Task: estimate the MACE-MPA-0 (machine-learned potential) result for FeNiGe2O6 (R-3) (remark: not the ground state).
Answer: bulk modulus 115 GPa

Task: estimate the optB88-vdW result for TiPtSi (F-43m).
Answer: volume 17.1 Å³ per atom